Calculated properties

[ωB97M-V//ωB97X-D3(BJ)] Al(CH3)2F···Si(CH3)(OSiH3)3 product complex formed from Al(CH3)3 and SiF(OSiH3)3 in the gas phase, singlet; second reactant: a molecular model of a fluoride; surface modeled: silica (remark: not checked against measurements): enthalpy at 298 K relative to the separated reactants = -146.2 kJ/mol
[PBE0-D3(BJ)//ωB97X-D3(BJ)] reactant complex (RC) of the silylation ScCl3(g) + SiH4(g) → Sc(SiH3)Cl2(g) + HCl(g), singlet state (remark: not checked against measurements): enthalpy at 298 K relative to the separated reactants = -40.8 kJ/mol
[PBE0-D3(BJ)//ωB97X-D3(BJ)] pre-reaction complex of the gas-phase protolysis ScBr3 + HI → ScBr2I + HBr, singlet state (remark: not checked against measurements): enthalpy at 298 K relative to the separated reactants = -59.1 kJ/mol
[r2SCAN-D4//ωB97X-D3(BJ)] encounter complex for gas-phase conversion of Al(CH3)2Cl and BH3 into AlH(CH3)2 and BH2Cl by ligand exchange, singlet state (remark: not checked against measurements): enthalpy at 298 K relative to the separated reactants = -137.1 kJ/mol
[PBE0-D3(BJ)//ωB97X-D3(BJ)] reactant complex of the gas-phase protolysis Ir(MeCp)(cod) + HI → Ir(cod)I + MeCpH, singlet; MeCpH: 1-methylcyclopentadiene, cod: 1,5-cyclooctadiene (remark: not checked against measurements): enthalpy at 298 K relative to the separated reactants = -33.0 kJ/mol
[r2SCAN-D4//ωB97X-D3(BJ)] reactant-side complex along the gas-phase abstraction path from Ga(CH3)3 + CH3 to Ga(CH2)(CH3)2 + CH4, calculated as a doublet (remark: not checked against measurements): enthalpy at 298 K relative to the separated reactants = -22.0 kJ/mol
[PW6B95-D3(BJ)//ωB97X-D3(BJ)] product complex (PC) for the ligand exchange InF3(g) + AlH3(g) → InHF2(g) + AlH2F(g), singlet state (remark: not checked against measurements): enthalpy at 298 K relative to the separated reactants = -378.8 kJ/mol
[PW6B95-D3(BJ)//ωB97X-D3(BJ)] the reactant complex of the gas-phase reaction Si(OCH3)3(CH2CH2CH3) + SiF(OSiH3)3 → SiF(OCH3)2(CH2CH2CH3) + Si(OCH3)(OSiH3)3, singlet; second reactant: a molecular model of a fluoride; surface modeled: silica (remark: not checked against measurements): enthalpy at 298 K relative to the separated reactants = -38.6 kJ/mol
[ωB97M-V//ωB97X-D3(BJ)] reactant complex of the gas-phase reaction Si(CH3)3(NHSi(CH3)3) + Si(OH)3(Si(OH)3) → Si(CH3)3(Si(OH)3) + Si(CH3)3(NHSi(OH)3), singlet; second reactant: a molecular model of an oxygen vacancy, which is an Si-Si bond; surface modeled: silica (remark: not checked against measurements): enthalpy at 298 K relative to the separated reactants = -45.1 kJ/mol
[PBE0-D3(BJ)//ωB97X-D3(BJ)] intermediate of the gas-phase oxidative addition Rh(MeCp) + H2 → RhH2(MeCp), triplet, both the breaking and the forming bonds present (remark: not checked against measurements): enthalpy at 298 K relative to the separated reactants = -82.6 kJ/mol
[PBE0-D3(BJ)//ωB97X-D3(BJ)] gas-phase RhF6 + SiH3 abstraction product complex before separation into RhF5 and SiH3F, 2S+1 = 3 (remark: not checked against measurements): enthalpy at 298 K relative to the separated reactants = -499.9 kJ/mol
[PW6B95-D3(BJ)//ωB97X-D3(BJ)] product complex (PC) for the ligand exchange MoCl5(g) + AlI3(g) → MoCl4I(g) + AlClI2(g), calculated as a doublet (remark: not checked against measurements): enthalpy at 298 K relative to the separated reactants = -127.4 kJ/mol
[PW6B95-D3(BJ)//ωB97X-D3(BJ)] pre-reaction complex of the gas-phase protolysis RhCl(CO)2 + N2H4 → Rh(NH2NH)(CO)2 + HCl, singlet state (remark: not checked against measurements): enthalpy at 298 K relative to the separated reactants = -152.3 kJ/mol
[ωB97M-V//ωB97X-D3(BJ)] the reactant complex of the gas-phase oxygen transfer MoCp2 + N2O → MoOCp2 + N2, triplet (remark: not checked against measurements): enthalpy at 298 K relative to the separated reactants = -11.2 kJ/mol
[PBE0-D3(BJ)//ωB97X-D3(BJ)] intermediate formed when RhCl(CO)2 undergoes gas-phase ligand exchange with Zn(C2H5)2 to yield Rh(C2H5)(CO)2 and Zn(C2H5)Cl, singlet, both breaking and forming bonds present (remark: not checked against measurements): enthalpy at 298 K relative to the separated reactants = -158.6 kJ/mol
[r2SCAN-D4//ωB97X-D3(BJ)] gas-phase TiCl4 + CH3 abstraction product complex before separation into TiCl3 and CH3Cl, calculated as a doublet (remark: not checked against measurements): enthalpy at 298 K relative to the separated reactants = 17.5 kJ/mol
[r2SCAN-D4//ωB97X-D3(BJ)] AlCl3·CH3CH(CH3)OH adduct preceding gas-phase protolysis to Al(CH3CH(CH3)O)Cl2 and HCl, singlet state (remark: not checked against measurements): enthalpy at 298 K relative to the separated reactants = -143.4 kJ/mol
[r2SCAN-D4//ωB97X-D3(BJ)] the reactant complex of the gas-phase abstraction Pt(CH3)2(cod) + CH3 → Pt(CH2)(CH3)(cod) + CH4, doublet; cod: 1,5-cyclooctadiene (remark: not checked against measurements): enthalpy at 298 K relative to the separated reactants = -29.1 kJ/mol
[ωB97M-V//ωB97X-D3(BJ)] the reactant complex of the gas-phase insertion NbBr5 + SiH2 → Nb(SiH2Br)Br4, singlet (remark: not checked against measurements): enthalpy at 298 K relative to the separated reactants = -120.3 kJ/mol
[PW6B95-D3(BJ)//ωB97X-D3(BJ)] Ru(CO)4···HI precursor complex on the gas-phase oxidative-addition pathway to RuHI(CO)4, singlet state (remark: not checked against measurements): enthalpy at 298 K relative to the separated reactants = -44.0 kJ/mol
[r2SCAN-D4//ωB97X-D3(BJ)] intermediate of the gas-phase ligand exchange TiF4 + Al(N(CH3)2)3 → Ti(N(CH3)2)F3 + Al(N(CH3)2)2F, singlet, both breaking and forming bonds present (remark: not checked against measurements): enthalpy at 298 K relative to the separated reactants = -173.4 kJ/mol
[PW6B95-D3(BJ)//ωB97X-D3(BJ)] MoI4···SiH4 precursor complex on the gas-phase oxidative-addition pathway to MoH(SiH3)I4, 2S+1 = 3 (remark: not checked against measurements): enthalpy at 298 K relative to the separated reactants = -8.9 kJ/mol
[PW6B95-D3(BJ)//ωB97X-D3(BJ)] the product complex of the gas-phase ligand exchange Ga(CH3)3 + AlCl3 → Ga(CH3)2Cl + Al(CH3)Cl2, singlet (remark: not checked against measurements): enthalpy at 298 K relative to the separated reactants = -141.1 kJ/mol
[ωB97M-V//ωB97X-D3(BJ)] reactant complex of the gas-phase oxidative addition RhCp(CO) + HI → RhHCpI(CO), singlet state (remark: not checked against measurements): enthalpy at 298 K relative to the separated reactants = -94.3 kJ/mol
[PBE0-D3(BJ)//ωB97X-D3(BJ)] pre-reaction complex of the gas-phase protolysis AlCl3 + H2O2 → Al(OOH)Cl2 + HCl, singlet state (remark: not checked against measurements): enthalpy at 298 K relative to the separated reactants = -103.2 kJ/mol
[ωB97M-V//ωB97X-D3(BJ)] encounter complex for gas-phase conversion of AlCl3 and AlH(CH3)2 into AlHCl2 and Al(CH3)2Cl by ligand exchange, singlet state (remark: not checked against measurements): enthalpy at 298 K relative to the separated reactants = -118.5 kJ/mol
[ωB97M-V//ωB97X-D3(BJ)] reactant-side complex along the gas-phase abstraction path from ZrCl4 + SiCl3 to ZrCl3 + SiCl4, calculated as a doublet (remark: not checked against measurements): enthalpy at 298 K relative to the separated reactants = -18.3 kJ/mol
[ωB97M-V//ωB97X-D3(BJ)] product complex of the gas-phase reaction NH3 + Si(OH)3(Si(OH)3) → SiH(OH)3 + Si(OH)3(NH2), singlet; second reactant: a molecular model of an oxygen vacancy, which is an Si-Si bond; surface modeled: silica (remark: not checked against measurements): enthalpy at 298 K relative to the separated reactants = -142.8 kJ/mol
[PBE0-D3(BJ)//ωB97X-D3(BJ)] the product complex of the gas-phase protolysis Rh(CH2CHCH2)(CO)2 + HCOOH → Rh(HCOO)(CO)2 + CH3CHCH2, singlet (remark: not checked against measurements): enthalpy at 298 K relative to the separated reactants = -44.5 kJ/mol
[PW6B95-D3(BJ)//ωB97X-D3(BJ)] prereaction complex for HfCl4(g) + SiH(NH2)3(g) → HfHCl3(g) + SiCl(NH2)3(g), singlet; second reactant: a molecular model of a hydride on nitride; surface modeled: silicon nitride (remark: not checked against measurements): enthalpy at 298 K relative to the separated reactants = -148.6 kJ/mol
[PBE0-D3(BJ)//ωB97X-D3(BJ)] intermediate formed when SiF4 undergoes gas-phase ligand exchange with Al(CH3)2Cl to yield SiClF3 and Al(CH3)2F, singlet, both breaking and forming bonds present (remark: not checked against measurements): enthalpy at 298 K relative to the separated reactants = 10.4 kJ/mol
[PW6B95-D3(BJ)//ωB97X-D3(BJ)] an intermediate of the gas-phase ligand exchange NbF5 + Al(N(CH3)2)3 → Nb(N(CH3)2)F4 + Al(N(CH3)2)2F, singlet, with both the old and the new bonds (remark: not checked against measurements): enthalpy at 298 K relative to the separated reactants = -174.6 kJ/mol